formula; space group; case; experiment; theory; calculated band gap [eV]
Al2BaMgSi; #44; -; -; SCAN+rVV10; 0.0
CsF4PdRb; #47; -; -; r2SCAN+SOC; 2.2
1T-germanium(IV) sulfide; -; -; GeS2 (phase not stated): band gap = 3.4 eV; DD-RSH-CAM; 1.6
HP3-silicon disulfide; -; strained +2.25% in shear between [110] and [001]; -; DFT (LDA); 2.6
Ca6O2Se3; #12; -; -; evGW@r2SCAN; 1.7
IrLiS2; #164; -; -; DFT-HSE06; 2.2
V3Mn; P4/mmm; -; -; DFT (LDA); 0.0
Al5NiRu4; #123; -; -; r2SCAN+rVV10; 0.0
CGeSiSn; #9; at p = 5 GPa; -; WC; 0.0
AuPt2Zn; #25; -; -; DFT-HSE06; 0.0
MgNa2Se4Sn; #82; at p = 2 GPa; -; DFT-HSE06; 2.6
BaBr2Cl2Sr; #99; -; -; DFT-HSE06; 5.4